First-principles data

CrMoHf (Imma, No. 74), spin polarization neglected / r²SCAN / cell volume per atom 16.3 A^3/atom
Au3Rb3P2 (R-3m, No. 166) / r²SCAN+rVV10 / cell volume per atom 28.3 A^3/atom
MgKRbF4 (I4mm, No. 107) / PBE0 / cell volume per atom 15.8 A^3/atom
CsNiGaF6 (Imma) / r²SCAN+U / cell volume per atom 15.0 A^3/atom